* NiAl2 (I4/mcm, tetragonal): DFT (r2SCAN) E_form -0.47 eV per atom
* Nb4CoNi (P4/mcc): DFT (r2SCAN) E_form -0.13 eV per atom
* Ta3Ir4Zn (P4/mmm, tetragonal): DFT (r2SCAN) E_form -0.58 eV per atom
* V2CuSn (P4/mmm, tetragonal): DFT (r2SCAN) E_form -0.10 eV per atom
* (NH4)4(CO3)(HCO3)2·H2O (Fmm2, orthorhombic): r2SCAN+rVV10 E_form -0.92 eV per atom
* TiNbB4 (Immm, orthorhombic): DFT (r2SCAN) E_form -0.95 eV per atom
* Mg2TiIr2 (Cmmm): DFT (r2SCAN) E_form -0.64 eV per atom
* CsTl3Se2 (C2/m, monoclinic): r2SCAN+rVV10 E_form -0.67 eV per atom
* BaPt2Ge2 (C2/m, monoclinic): DFT (r2SCAN) E_form -0.83 eV per atom
* Li4BiGaO6 (C2, monoclinic): DFT (r2SCAN) E_form -1.85 eV per atom
* Ag7VF12 (R-3, rhombohedral): DFT (r2SCAN) E_form -1.69 eV per atom
* Sr3Ca4Sn3N2 (Cmmm, orthorhombic): DFT (r2SCAN) E_form -0.88 eV per atom